DFT (r2SCAN) gives Fe1 Rh2 Zn1 (100) in No. 139 a work function of 4.71 eV.

r2SCAN+rVV10 gives 1T-MoS2 in P-3m1 a shear modulus of 38 GPa and a Young's modulus of 92 GPa. When MoS2 (phase not stated) is measured, the Young's modulus is 270 GPa (ultrathin 2D layer).

DFT (r2SCAN) predicts that Mo4 Ni1 S8 in No. 186 (elements: metals) has an energy of the cheapest swap of two unlike atoms of 5.11 eV.

DFT (r2SCAN) gives Ni1 P6 Ru1 in No. 12 a net moment of 0.00 μB per atom.

r2SCAN+rVV10 gives NaTh2O2Te2Cl in I4/mmm an energy of formation of -2.68 eV per atom.

DFT (r2SCAN) gives B3 In1 Ir6 Sn2 in No. 189 a volume of 15.1 Å³ per atom.

DFT (r2SCAN) predicts that C12 Hf6 O6 Rb2 Ti9 in No. 162 has a bulk modulus of 162 GPa.

r2SCAN+rVV10 gives Bi3 In1 Te6 in No. 160 a volume of 34.0 Å³ per atom.